Within PBEsol+DMFT, BaYPdNiO₅ in P4mm, tetragonal is found to have a maximum dynamically screened moment of a d shell in the paramagnetic state of 0.921 μB, a largest instantaneous d-shell magnetic moment of 1.525 μB and a quasiparticle mass renormalization of 3.322. Within PBEsol, CaAsF in Cmcm is found to have a formation energy from the elements of -2.28 eV/atom. Within PBEsol+DMFT, FePt₂Ni in P4/mmm, tetragonal (+2.25% [110]/[001] shear strain) is found to have a maximum dynamically screened moment of a d shell in the paramagnetic state of 2.817 μB and a largest instantaneous d-shell magnetic moment of 2.981 μB. Within PBEsol+DMFT, Cs₂CaMn₂Te₄ in C2/m, monoclinic (lattice fixed to that of Cs₂CaCd₂Te₄) is found to have a maximum dynamically screened moment of a d shell in the paramagnetic state of 4.815 μB and a largest instantaneous d-shell magnetic moment of 4.835 μB. Cd2SiO4 in Pbam was studied in SevenNet-l3i5 (machine-learned potential), where its atomic volume equals 11.3 Å³ per atom. Within PET-OMat-S (machine-learned potential), Ba₂Mg₆Si₂Ge in Cm, monoclinic is found to have an atomic volume of 26.2 Å³ per atom. Within r2SCAN, Sc₂Se₂Te in Immm, orthorhombic ((001)-plane biaxial strain: -0.5%) is found to have an atomic volume of 26.9 Å³ per atom. Within r2SCAN, MnFeCo₄Ga₂ in R3m, rhombohedral ((112̄0)-plane biaxial strain: +2.4%) is found to have a D(E) averaged from about 0.4 eV below to about 0.4 eV above E_F of 0.675 states/eV per atom, a spin polarization near the Fermi level of -27.20 %, a largest atomic spin magnetic moment of 3.289 μB, an E_strain of 14.98 meV per atom and an avg. in-plane stress (+ = tension) of 8.152 GPa. Within PBEsol, MoW₃Co₈ in P4̄m2, tetragonal is found to have a net magnetic moment μ of 0.12 μB/atom. Within EAM (force field), ZrAu₆Al in P4/mmm, tetragonal (remark: doubtful: it relaxed to a cell whose proportions differ from the given one's by over 8%) is found to have a G_VRH of 18.51 GPa, an E_VRH of 52.91 GPa, a second-order elastic constant C11 of 134.2 GPa, a second-order elastic constant C12 of 118.1 GPa, a second-order elastic constant C13 of 120.9 GPa and a second-order elastic constant C33 of 141.2 GPa. Within PBEsol, Ni₉ZnSn₂ in P4/mmm, tetragonal is found to have a net magnetic moment μ of 0.12 μB/atom. MgMn₂SnO₆ in R3, rhombohedral was studied in MVS, where its net magnetic moment μ equals 0.80 μB/atom. Within evGW0@PBEsol, Pb2ZnS2Se in Cmc21 (-1.5% biaxial strain in the (001) plane) is found to have a calculated E_g^dir of 2.091 eV. Within HSE06, C40 WAl₂ (external pressure of 4 GPa) is found to have a calculated electronic band gap of 0.00 eV. Al₃S₄ in Cmmm, orthorhombic was studied in PBEsol (remark: without LO-TO splitting), where its highest optical phonon frequency at Γ equals 437 cm-1. Within r2SCAN, BaSrZr₂O₆ in R3m, rhombohedral is found to have a formation energy from the elements of -3.62 eV/atom. Within r2SCAN, SrMnSb₂ in P4/nmm, tetragonal ((001)-plane biaxial strain: +0.75%) is found to have a calculated electronic band gap of 0.00 eV. Within MS1, CsICl₆ in R3̄, rhombohedral is found to have a formation energy from the elements of -0.71 eV/atom. Within PBEsol, Mg₂Cd₅Te₇ in R3m, rhombohedral ((0001)-plane biaxial strain: +1.5%) is found to have an atomic volume of 34.6 Å³ per atom. Zn₅HgSe₃Te₃ in P3m1, trigonal (external pressure of 1.5 GPa) was studied in r2SCAN, where its lattice parameter a equals 4.176 Å, its unit cell dimension c equals 20.67 Å, its ρ_calc equals 6.100 g/cc, its mean nearest-neighbour (NN) spacing equals 2.511 Å, its minimum distance from Hg to its nearest neighbors equals 2.639 Å and its maximum distance from Hg to its first-shell neighbors equals 2.769 Å. C₄H₆ in C2/m, monoclinic was studied in r2SCAN+D3(BJ), where its formation energy from the elements equals 0.02 eV/atom. InSnO3 in P-31m was studied in PBEsol, where its median photon energy hν for optical transitions equals 5.604 eV. Within r2SCAN, PtPd₂Ni₄ in R3m, rhombohedral (in the ferromagnetic phase) is found to have a net magnetic moment μ of 0.58 μB/atom. Sb4SSe5 in C2/m was studied in PET-OMAD-S (machine-learned potential), where its K_0 equals 32 GPa.